At the HSE03 level, the (0 1 0) face of NiPuC₂ in Amm2, #38 (6.8 Å slab) shows a density of states within about 0.2 eV of the Fermi level of 0.223 states/eV per atom, a spin polarisation near the Fermi level of 12.03 % and a largest spin moment on one atom of 4.633 μB.